monoclinic Hf$_{2}$N$_{7}$Ti$_{5}$ (space group No. 12), 48% unlike-species pairs, C2/m ordering; r2SCAN+rVV10 (remark: doubtful: it includes the strain energy of another functional's geometry); energy measured from that of the C2/m ordering with an unlike-pair fraction of 52% -1.662 meV/atom